DFT results

At the HISS level, an O vacancy with added NH near the interface of amorphous La2O3 on amorphous SiO2 (1.8 Å into the amorphous La2O3 from interface 1) (remark: one site in one model; a metastable level in HSE06; the same calculation in HSE06 missed its lab check) shows a defect level (+1/0) above EV of a-La2O3 of 1.74 eV.
According to PBEsol ΔSCF on r2SCAN+rVV10 geometries, an O atom (bonded to C, and to Si of the surface; one of 2 alike) of intact adsorbed CO2 on bare (0001) β-Si3N4 (coverage 0.67 per nm²) (remark: its lab check passed, but had no case like this; the surface is metastable, as it has a lower form) has an EB(O 1s) (adsorbate-free surface E_vac = 0, calibrated to one experimental line) of 539.03 eV.